Simulation summary

We ran r²SCAN on O substituting for Cl (OCl) in B2 KCl (Pm3̄m, no. 221) (1 of 16 replaced) and found that its lattice parameter a is 3.747 angstrom, its doped-site bond distance d_avg, averaged over the 8 nearest neighbours is 3.158 angstrom and its per-atom volume change ΔV/V_0 is -1.712 %.
When GaAlNP (P3m1, no. 156) (biaxially strained by -1% in the ordered crystal's own (0001) plane) is calculated with DFT-LDA, the lattice parameter a is 3.420 angstrom and the lattice parameter c is 11.40 angstrom.
We ran GGA-PBE on Ge substituting for P in BP (R-3m) (3.12% Ge) and found that its lattice parameter a is 3.227 angstrom, its lattice parameter c is 15.81 angstrom, its doped-site bond distance d_avg, averaged over the 4 nearest neighbours is 2.113 angstrom and its per-atom volume change ΔV/V_0 is 0.589 %.
When ordered Ge₂.₅Si₀.₅N₄ (R3̄m, no. 166) is calculated with r²SCAN, the lattice parameter a is 5.761 angstrom and the lattice parameter c is 14.09 angstrom.